First-principles data

Within r2SCAN meta-GGA, hcp hafnium metal ((10-10) plane strained biaxially by -0.75%) (remark: without LO-TO splitting) is found to have a highest phonon wavenumber at q = 0 (without LO–TO splitting) of 101 cm-1.